Computed values

According to r²SCAN, TiN (space group Fm-3m) (uniaxial tension along [100] superimposed on a constant hydrostatic pressure of 4 GPa, other stress components relaxed, stress and strain relative to the hydrostatic state) has a lowest phonon frequency at 7.5% tensile strain (small-supercell wavevectors, translational modes excluded, negative if imaginary) of 1.28 THz.

According to r2SCAN+rVV10//rev-vdW-DF2, *SiHCH<sub>2</sub>CHCH<sub>2</sub> → *CH<sub>2</sub>CHCH<sub>2</sub> + *SiH on the Si-terminated (111) facet of CoSi<sub>2</sub> (remark: not checked against measurements) has a reaction energy E<sub>rxn</sub>, non-interacting separate adsorbates of -0.32 eV.

According to PBEsol on r2SCAN geometries, an extra Mo atom in amorphous GeSe2 (charge +3, Fermi level at mid-gap, mean over cells' lowest sites) (remark: not checked against measurements; a learned potential made the glass; the guest binds to a flaw of the glass in some cells; the glass settled further in some cells) has a heat of solution relative to bulk Mo of 1.88 eV and a solution energy with a gas-phase Mo atom as reference of -5.23 eV.

According to RPBE//r2SCAN+rVV10, an inhibitor layer of imidazole (bound by imidazole → C3H3N2* + ½ H2) on bare Cu(111) (1.48 nm² cell) (remark: r2SCAN+rVV10 missed its lab check on layers' densities and losses) has a stepwise reaction energy per added molecule for a coverage increase from 4 to 4.7 molecules/nm² of 0.76 eV, a stepwise reaction energy per added molecule for a coverage increase from 4.7 to 5.4 molecules/nm² of 1.67 eV, a stepwise reaction energy per added molecule for a coverage increase from 5.4 to 6.1 molecules/nm² of 1.72 eV and a stepwise reaction energy per added molecule for a coverage increase from 6.1 to 6.7 molecules/nm² of 3.77 eV.

According to HSE06+rVV10 on r2SCAN+rVV10 geometries, free-standing monolayer 1T-HfSe2 with two Se vacancies, one in each face and as close as they can be (46-atom periodic supercell) (remark: the spin state depends on the k-mesh) has an absolute HOMO level on the vacuum scale of -4.94 eV and an ε<sub>LUMO</sub> relative to E<sub>vac</sub> of -4.68 eV.

According to r²SCAN, V_O defect in the interface region of a-ZrO<sub>2</sub> on a-Al<sub>2</sub>O<sub>3</sub> (1.8 Å into the amorphous ZrO2 from interface 1, total charge +1, reaction: H in the O vacancy → the vacancy + H on a nearby anion) (remark: one path at one site in one model; an end point may not be fully relaxed; the products have a lower arrangement; only H's modes are counted; not checked against measurements) has a ΔE<sub>ZPE</sub>‡ (forward, H) of -0.003 eV, a ZPE correction to the forward barrier (D) of -0.002 eV, a ΔZPE of the reverse barrier with hydrogen of -0.114 eV, a zero-point correction to the reverse barrier with deuterium of -0.081 eV, a ZPE correction to the reaction energy (H) of 0.111 eV and a ZPE correction to the reaction energy (D) of 0.078 eV.

According to r²SCAN, a Ga atom (bonded to 4 O at 1.84 to 1.92 Å) in low-density amorphous InGaZnO<sub>4</sub> (5.24 g/cm³) (pristine structure from quench run 6) (remark: such values missed their lab check; a learned potential made the glass) has a C_Q(⁷¹Ga) of 15.5 MHz and an EFG asymmetry parameter η of 0.39.

At the r2SCAN+rVV10 level, the reaction Si-O + H2O → Si-OH + H-O of one molecule with one Si-O bond in non-crystalline La<sub>2</sub>Si<sub>2</sub>O<sub>7</sub> (at one 1.64 Å bond picked as typical, with the attacked Si bonded to 4 O, and the leaving O to 1 Si and 2 La at angles of 95° and 118° to the bond, with the molecule beside it, before it reacts) (remark: a learned potential made the glass; other bonds change too) shows an atoms-in-molecules (AIM) charge on the Si undergoing attack of 3.22 e, a Bader charge of the leaving oxygen of -1.50 e, a Bader charge of the molecule-derived O of -1.32 e and a partial charge (Bader) on the transferred H of 0.66 e.

At the r2SCAN-D4//ωB97X-D3(BJ) level, gaseous InMe(NMe3) (name: methyl(trimethylamine)indium) (remark: not checked against measurements) shows a first vertical ionization energy of 6.53 eV and an adiabatic ionisation energy of 6.25 eV.

At the rev-vdW-DF2 level, C<sub>2</sub>H<sub>6</sub> adsorbed on the Mo/N-terminated (001) surface of β-Mo<sub>2</sub>N (remark: this method missed its lab check) shows an adsorption energy E<sub>ads</sub> (negative = bound) of -0.33 eV and an E<sub>f</sub> (vs. CH<sub>4</sub>(g), H<sub>2</sub>(g)) of 0.38 eV.

At the ωB97M-V//r2SCAN+rVV10 level, the reaction O-H* + TaCl5 → O-TaCl4* + HCl (first ligand exchange) on hydroxyl-covered α-Al<sub>2</sub>O<sub>3</sub>(0001) surface bearing 15.3 bridging OH groups nm⁻² (1.37 nm² supercell) (remark: not checked against measurements) shows a ΔE<sub>ads</sub> before reaction (negative if bound) of -1.45 eV, a reaction energy with both reactants and products at infinite separation of -0.92 eV, a reaction energy from separated reactants to separated products, best site found of -1.88 eV, a reaction energy from separated reactants to adsorbed products, before desorption of -1.32 eV and an energy cost of desorbing the gaseous product from the surface of 0.40 eV.

At the rev-vdW-DF2//r2SCAN+rVV10 level, the reaction Hf(C2H5)2* + F* + C2H6(g) → Hf(C2H5)3* + HF(g) at a top Hf atom (originally bonded to 5 F and 1 O) on a-HfO<sub>2</sub> with 6.7 F/nm² (1.19 nm² supercell) (remark: not checked against measurements; a state may be metastable; one patch of a glass that a learned potential made; the surface is metastable, as it has a lower form) shows a ligand uptake energy (negative = exothermic) of 2.78 eV.